Calculated properties

In2PbSe (I-42d), (112) surface
functional: r2SCAN+rVV10
surface energy σ: 0.46 J/m2